| formula | space group | method | single-crystal elastic constant C44 [GPa] | Voigt-Reuss-Hill Poisson ratio ν_VRH | longitudinal wave velocity of the polycrystalline aggregate [km/s] | transverse elastic wave velocity in the polycrystal [km/s] | Debye characteristic temperature from elastic data [K] |
|---|---|---|---|---|---|---|---|
| CuZnGe2O6 | R3 | MACE-MPA-0 (machine-learned potential) | 61.16 | 0.320 | 6.765 | 3.478 | 538.9 |